At the scalar-relativistic CCSD(T) level, an isolated pair of neutral Ti and Cs atoms (lowest electronic state found, head-on collision, by centre-of-mass energy) (remark: not checked against measurements; a point of its curve is missing) shows a minimum approach distance at an energy of 30 eV of 1.488 Å.